Crystal  Space group  Case  Theory  Mean distance to the nearest neighbour [Å]  Distance between the film's outermost nuclei [Å]  Shortest distance between two atoms [Å]
orthorhombic CuMgP(100) surface  Pnma, #62  9.7 Å thick layer  PBEsol  2.413  8.887  2.282
hexagonal MoHfN2(11-20) surface  P-6m2, #187  8.8 Å thick layer  PBEsol  2.105  7.495  2.000
monoclinic NiCo2Fe2(001) surface  C2/m, #12  10.9 Å thick layer  PBE  2.456  9.617  2.447
rhombohedral Ge3C(11-20) surface  R3m, #160  5.4 Å thick layer  LDA  2.073  4.740  1.890